First-principles data

Crystal & Symmetry & measured & Functional & Formation enthalpy [eV atom⁻¹] \\
\hline
intermetallic VCoNi & Cmcm, orthorhombic & - & r2SCAN meta-GGA & -0.13 \\
silver indium fluoride (Ag₂InF₅) & Cmcm, orthorhombic & - & r2SCAN meta-GGA & -1.95 \\
MgLaGeF & P4/nmm, tetragonal & - & r2SCAN meta-GGA & -1.97 \\
strontium gallium silicide (Sr₂Ga₃Si) & P-6m2, hexagonal & - & r2SCAN meta-GGA & -0.57 \\
yttrium silver silicide (Y₂AgSi₃) & Imm2, orthorhombic & - & r2SCAN meta-GGA & -0.66 \\
Gd3NbO4S3 & Pna21 & - & r2SCAN meta-GGA & -2.95 \\
rubidium technetium oxide (Rb₂TcO₄) & Pnma, orthorhombic & - & r2SCAN meta-GGA & -1.83 \\
PuBi2 & Cmcm & PuBi2 (phase not stated): formation enthalpy = -126 kJ/mol (298 K) & r2SCAN+rVV10 & -0.56 \\
intermetallic Zr₂NbIn & P4/mmm, tetragonal & - & r2SCAN meta-GGA & -0.22 \\
Sn₃BrCl₅ & C2/m, monoclinic & - & r2SCAN+rVV10 & -1.08 \\
K₄Cu₃H₂As₄O₁₆ & P2₁/c, monoclinic & - & r2SCAN+U & -1.53 \\
strontium rhodium silver phosphide (SrRhAgP) & P4/nmm, tetragonal & - & r2SCAN meta-GGA & -0.74 \\
barium gallium germanide (Ba₃Ga₂Ge₃) & Cmcm, orthorhombic & - & r2SCAN meta-GGA & -0.60 \\
calcium lanthanum magnesium nitride (CaLa₂MgN) & P4/mmm, tetragonal & - & r2SCAN+rVV10 & -0.67 \\
MoSe₆ICl₆ & P-1, triclinic & - & r2SCAN+U+rVV10 & -0.45 \\
cesium magnesium hydride (Cs₃Mg₂H₇) & I4/mmm, tetragonal & - & r2SCAN meta-GGA & -0.31 \\
magnesium titanium boride (MgTiB₄) & Immm, orthorhombic & - & r2SCAN meta-GGA & -0.57 \\
LiBa3IrO6 & C2/c & - & r2SCAN meta-GGA & -2.27 \\
Ac2ZrP2N6 & R-3m & - & r2SCAN meta-GGA & -1.43 \\
CaGeB₂O₆ & C2/c, monoclinic & - & r2SCAN meta-GGA & -2.55 \\
C₁₃H₉BrN₄ & Cc, monoclinic & - & r2SCAN+rVV10 & 0.09 \\
intermetallic Zr₈Ni₃Ag & P4/mmm, tetragonal & - & r2SCAN meta-GGA & -0.21 \\
Cu₂YSb₂O₄S₂ & I4/mmm, tetragonal & - & r2SCAN+rVV10 & -1.59 \\
magnesium ruthenium phosphide (Mg₂Ru₅P₃) & Cmc2₁, orthorhombic & - & r2SCAN meta-GGA & -0.53 \\
intermetallic Sr₄Ag & Pm-3m, cubic & - & r2SCAN meta-GGA & -0.09 \\
lithium nickel manganese oxide (Li₅NiMn₂O₈) & C2/m, monoclinic & - & r2SCAN+U & -1.99 \\
yttrium gallium telluride (Y₄GaTe₃) & Cmmm, orthorhombic & - & r2SCAN+rVV10 & -1.42 \\
Mn₃P₄O₁₄ & P-1, triclinic & - & r2SCAN+U & -2.32 \\
lanthanum magnesium molybdenum oxide (La₂MgMoO₆) & P-1, triclinic & - & r2SCAN+U & -3.18 \\
BiMnIn2Se6 & C2/c & - & r2SCAN+rVV10 & -0.57 \\
americium tantalum oxide (AmTa₂O₇) & C2/m, monoclinic & - & r2SCAN meta-GGA & -3.07 \\
sodium actinium iridium oxide (Na₂AcIrO₆) & P2₁/c, monoclinic & - & r2SCAN meta-GGA & -1.74 \\